Simulation summary

2H-AlN, -3% isotropic strain within the (112̄0) plane by DFT (PBE) => theoretical band gap 4.22 eV; vs experimental value: unstrained AlN (wurtzite, P63mc): band gap 6.02 eV (298 K)
ordered Cd₀.₁₂₅Hg₀.₈₇₅S₀.₇₅Te₀.₂₅ in P3m1 by DFT (PBEsol) => formation energy -0.19 eV per atom
ThCu₂Sn₂ in P4/nmm, +2% biaxial strain in (001), no Poisson relaxation by DFT (PBEsol) (remark: doubtful) => density of states within about 0.2 eV of the Fermi level 0.344 states/eV per atom
CuWMoAl in F-43m by DFT (PBE) => formation energy 0.17 eV per atom
AuAgHg₂ in Fm3̄m by DFT (PBE) => lowest optical phonon at the zone centre (negative if imaginary) 62.48 cm⁻¹
Mg2Ni5B2Ge in P4/mbm by DFT (PBE) => magnetic moment 0.00 μB per atom
ordered Sn₁.₅Ge₁.₅N₄ in P6̄, uniaxial [11̄00] strain of +2% by DFT (PBEsol) => theoretical band gap 0.69 eV
CdInAlO₄ in Imma by DFT (PBE) => lattice constant a 6.081 Å, lattice constant b 6.423 Å, lattice constant c 8.963 Å, density 6.038 g/cm³, mean distance to the nearest neighbour 2.024 Å, shortest distance from O to its first shell of neighbours 1.938 Å